Simulation summary

monoclinic ordered Mg₀.₅Zn₀.₅S₀.₂₅Te₀.₇₅ (Pm), +0.8% (001) biaxial strain / PBE+D3(BJ) / harmonic mean of the directional hole effective masses 0.291 mₑ
Sc2AlN3 (R3) / rVV10 / harmonic mean of the directional hole effective masses 0.622 mₑ